According to DFT-r2SCAN, a H interstitial (H(i)) in Ti8N5 [P-4m2, no. 115] has a binding energy of an extra hydrogen atom to the host lattice of 0.57 eV, a ΔV on adding one H atom of 0.0 Å3 and a Δμ_tot of the cell upon incorporation of a single H atom of 0.00 μ_B.
According to RPBE, a Li3Rh3Pd2In2(11-20) slab [R-3m, no. 166] (remark: on (11−20), C next to Pd and Rh, O to Li and Pd) has a RPBE energy barrier for dissociative chemisorption of CO2(g) of 0.57 eV, a DFT-RPBE CO2 dissociation barrier relative to the adsorbed molecule of 1.21 eV and a DFT-RPBE transition state energy for dissociative chemisorption of CO2 of 0.57 eV.
At the r²SCAN+rVV10, against HSE06's band edges level, a Sn atom occupying a Sb lattice site (Sn(Sb)) in BiSbO3 [P21/c, no. 14] shows a donor level below the CBM of 1.79 eV, an acceptor level above the VBM of 1.57 eV and a deepest defect energy level (above the VBM or below the CBM, whichever is closer) of 1.57 eV.
At the DFT-PBEsol level, Cu7Al2O10 [C2/m, no. 12] shows a formation enthalpy of -1.21 eV atom⁻¹.
According to DFT-r2SCAN, MgHf4Nb6Sn4C8 [P2/m, no. 10] has a bulk elastic modulus of 139 GPa.
At the DFT-r2SCAN level, Li4Ca4Si2S5 [R-3m, no. 166] shows a computed bandgap of 0.00 eV.
At the r²SCAN+rVV10, against HSE06's band edges level, a H interstitial (H(i)) in orthorhombic antiperovskite Sr3SiO shows a deepest defect energy level (above the VBM or below the CBM, whichever is closer) of 0.13 eV, a donor level below the CBM of 0.13 eV, an acceptor level above the VBM of 0.58 eV and a defect formation energy of interstitial hydrogen in the +1 charge state for E_F at the top of the valence band of 0.37 eV.
At the r²SCAN, against HSE06's band edges level, a H interstitial (H(i)) in Tl2Pd3S4 [Fmmm, no. 69] shows a donor level below the CBM of 0.08 eV, a deepest defect energy level (above the VBM or below the CBM, whichever is closer) of 0.08 eV and a H⁺ interstitial formation energy at the top of the valence band (chemical potential from H2 gas) of 0.27 eV.